Calculated properties

r2SCAN+rVV10 predicts that the Im3̄m Li (110)/Pmmn CuTe (001) interface has an interfacial work of separation of 1.31 J/m^2, a shortest film–substrate distance of 2.67 Å and a contact potential difference of -1.36 eV.

r2SCAN+rVV10 gives I4/m Nb5Se4(100) on Fm-3m Cu(110), fit 3 an interfacial work of separation of 0.919 J/m^2, a shortest film–substrate distance of 2.25 Å and a contact potential difference of -0.467 eV.

r2SCAN+rVV10 predicts that the Cmcm CrB (010)/Fd3̄m MgCu₂ (111) interface, lattice match 3 has an interfacial work of separation of 3.79 J/m^2, a shortest film–substrate distance of 2.03 Å and a contact potential difference of 0.525 eV.

r2SCAN+rVV10 gives Pm-3m TlBr(110) on Cmce BaB2Se6(001) an interfacial work of separation of 0.299 J/m^2, a shortest film–substrate distance of 3.38 Å and a potential step due to the interface dipole of -0.665 eV.

r2SCAN+rVV10 gives the Fm3̄m NaBr (110)/Pnnm InS (101) interface an interfacial work of separation of 0.374 J/m^2, a shortest film–substrate distance of 2.81 Å and a potential step due to the interface dipole of -0.670 eV.

r2SCAN+rVV10 predicts that the Immm Nb₃B₄ (001)/P6₃/mmc Ti (0001) interface, lattice match 3 has an interfacial work of separation of 4.66 J/m^2, a shortest film–substrate distance of 2.61 Å and a contact potential difference of -0.793 eV.

r2SCAN+rVV10 predicts that the Pnma Sr₃GeO (010)/I4₁/a CaWO₄ (001) interface has an interfacial work of separation of 0.838 J/m^2, a shortest film–substrate distance of 2.23 Å and a potential step due to the interface dipole of -0.987 eV.

r2SCAN+rVV10 predicts that the I4/mcm Cr₅B₃ (101)/F4̄3m ZnSe (110) interface (remark: this method failed a lab check: work of separation) has an interfacial work of separation of 1.84 J/m^2.